Mg3BeO4 (space group Cm) was studied in MS0 (remark: doubtful: the cell and its end members may not have kept one structure), where its mixing energy relative to BeO and MgO in the P63mc structure equals 112.7 meV/atom.